DFT results

| crystal | space group | system | theory | remark | substitutional energy [eV] |
|---|---|---|---|---|---|
| tetragonal Sr$_6$NbO$_8$ | I4/mmm | N$_{\mathrm{O}}$ (6-fold site), substituted fraction x = 1/16 | r2SCAN | - | 3.2 |
| tetragonal SrNbNO$_2$ | P4mm | La$_{\mathrm{Sr}}$, substituted fraction x = 1/8 | PBEsol | - | -0.9 |
| monoclinic Pb$_5$Se$_2$Te$_3$ | C2/m | Li$_{\mathrm{Pb}}$ (next to 6 Se), substituted fraction x = 1/15 | HSE06 | doubtful: it includes the strain energy of another functional's geometry | -0.2 |
| tetragonal Al$_2$PBi | I-42d | Te$_{\mathrm{P}}$, substituted fraction x = 1/8 | r²SCAN+rVV10 | - | 1.4 |
| N-phase sodium metaniobate | - | Hg$_{\mathrm{Na}}$, substituted fraction x = 1/8 | PBEsol | - | 4.4 |
| tetragonal Ti$_3$O$_4$ | I4/mmm | F$_{\mathrm{O}}$ (4-fold site), substituted fraction x = 1/20 | HSE06 | - | 0.5 |
| monoclinic Ge$_8$Si$_5$C$_3$ | Cm | P$_{\mathrm{Si}}$ (site 1 of 5), substituted fraction x = 1/15 | r²SCAN+SOC | doubtful: it includes the strain energy of another functional's geometry | 0.2 |
| tetragonal Ag$_2$HgI$_4$ (silver mercuric iodide) | I-42m | Cd$_{\mathrm{Hg}}$, substituted fraction x = 1/8 | PBEsol | - | -0.8 |
| orthorhombic MgZn$_3$O$_4$ | Cmmm | Sn$_{\mathrm{Zn}}$ (site 2 of 2), substituted fraction x = 1/12 | PET-OMat-S (machine-learned potential) | - | 2.2 |
| Ta2VO6 | P42/mnm | C substituting for O (site 1 of 2), 1 in 24 | HSE06 | not the ground state; doubtful: it includes the strain energy of another functional's geometry | 6.5 |
| B2 TiCo | Pm-3m | Bi substituting for Co, 1 in 16 | AM05 | doubtful: it includes the strain energy of another functional's geometry | 2.4 |
| Au8Ga3Sn2 | C2/m | Si substituting for Ga (8-fold site), 1 in 6 | r2SCAN | - | 0.7 |
| monoclinic CdZnO$_2$ | P2 | Al$_{\mathrm{Zn}}$ (site 2 of 2), substituted fraction x = 1/6 | r2SCAN | - | -3.9 |
| orthorhombic Ba$_2$InGaO$_5$ | Ima2 | Cd$_{\mathrm{Ga}}$, substituted fraction x = 1/4 | WC | doubtful: it includes the strain energy of another functional's geometry | 3.8 |
| stannite-type Cu$_2$ZnSiTe$_4$ | - | Fe$_{\mathrm{Si}}$, substituted fraction x = 1/4 | PBEsol | - | 0.8 |
| monoclinic Sc$_2$Ir$_3$Rh$_3$B$_4$ | P2/m | Ru$_{\mathrm{Ir}}$ (site 1 of 2), substituted fraction x = 1/6 | PBEsol | - | 0.1 |
| monoclinic BaSbAs$_2$ | C2/m | Bi$_{\mathrm{Sb}}$, substituted fraction x = 1/8 | r²SCAN+SOC | doubtful: it includes the strain energy of another functional's geometry | 0.4 |
| GaAlO3 | Cm | N substituting for O (site 1 of 9), 1 in 27 | PBEsol | - | 4.7 |
| tetragonal FeCoNi$_4$S$_8$ | I-4m2 | N$_{\mathrm{S}}$ (next to 1 Co and 3 Ni), substituted fraction x = 1/16 | PBEsol | - | 2.3 |
| tetragonal RuIrCuAl | P4mm | Pd$_{\mathrm{Cu}}$, substituted fraction x = 1/8 | r²SCAN-L | doubtful: it includes the strain energy of another functional's geometry | -0.3 |
| triclinic In$_2$GaAl$_3$As$_6$ | P1 | Si$_{\mathrm{Ga}}$, substituted fraction x = 1/4 | r2SCAN | doubtful | 1.7 |
| tetragonal LaScGa$_2$ | P4/mmm | Sr$_{\mathrm{La}}$, substituted fraction x = 1/8 | PBEsol | - | 0.6 |
| SrWO4 | C2/c | Ga substituting for W, 1 in 4 | r²SCAN+rVV10 | - | 9.1 |
| monoclinic HfPt$_4$In | P2$_1$/m | Co$_{\mathrm{Pt}}$ (next to 3 Hf, 1 In and 8 Pt), substituted fraction x = 1/16 | PBEsol | - | 1.2 |